- a-Si3N4 surface bearing 4.3 NH2 groups and 4.3 NH groups per nm², Mo(CO)6 adsorbed on a full inhibitor layer of butylamine (bound by BuNH2 → C4H11N*; 1.7 per nm²), A = 1.16 nm² per cell: transition-state theory on HSE06-D3(BJ)//r2SCAN+rVV10 (remark: not checked against measurements; one patch of a glass that a learned potential made; the slab has a lower form; with estimated vibrations) Arrhenius activation energy of molecular desorption at 250 °C 0.52 eV, common logarithm of k_des in s⁻¹ for the molecularly adsorbed species leaving intact at 150 °C 10.2, common logarithm of k_des in s⁻¹ for the molecularly adsorbed species leaving intact at 250 °C 11.4, common logarithm of k_des in s⁻¹ for the molecularly adsorbed species leaving intact at 350 °C 12.2
- amorphous SiO2 with 4.1 OH per nm², band of the rock of CH3 bonded to C (mixed with the rock of CH3 bonded to N; the highest in wavenumber of 3 such; 3 modes per cell) at the reacting site before the step O-H* + O-Hf(NEtMe)3* → (O)2Hf(NEtMe)2* + HNEtMe (earlier: Hf(NEtMe)4 binds at O-H and loses NEtMe as HNEtMe), 1.5 nm² cell: r2SCAN+rVV10 (remark: not checked against measurements; one small patch, and a learned potential made the glass) IR intensity per cell with the field normal to the surface 2.0 km/mol
- RuOF adsorbed on Ru(0001) with an Zn precoverage of 13.8 nm⁻², in-plane cell area 1.02 nm²: rev-vdW-DF2 (remark: this method missed its lab check on clean surfaces) binding energy to the surface (negative if bound) -5.69 eV, ΔE_ads relative to the clean surface (positive = weaker adsorption) -0.72 eV
- low-density amorphous InGaZnO4 (5.53 g/cm³), O atom (of a hydroxyl; neighbours Ga at 1.92 Å (which has 4 O), Ga at 1.92 Å (4 O); H at 0.983 Å; 0.98 Å from the defect) at interstitial H (charge -1; as a hydroxyl; nearest metals Ga at 2.3 Å, Ga at 2.4 Å, Ga at 3.0 Å, Ga at 3.0 Å and Ga at 3.1 Å): HSE06 on r2SCAN geometries (remark: such values missed their lab check; a learned potential made the glass; metals trap two of the electrons, and in HSE06 such forms are almost never as stable as charge +1; includes a lasting rearrangement of the glass) electric quadrupole coupling constant C_Q of the O-17 nucleus 7.38 MHz, electric-field-gradient (EFG) asymmetry η 0.53